First-principles data

[HSE06+D3(BJ)] SnGe2As3 (Cm, #8) (remark: doubtful: it includes the strain energy of another functional's geometry): excess enthalpy over a mechanical mixture of C2/m GeAs and C2/m SnAs = 15.46 meV/atom